Calculated properties

monolayer PtS2 on a polar monolayer of α-In2Se3-type Al2Te3, 2×2 on √3×√3 cells, rotated by 30°, the polar layer strained to fit, as the polar layer's dipole switches from away from PtS2 to toward it by HSE06-D3(BJ) on r2SCAN+rVV10 geometries (remark: not checked against measurements) → energy change ΔE 1.01 meV/Å², change in electrostatic potential difference (top vacuum minus bottom vacuum) 2.854 V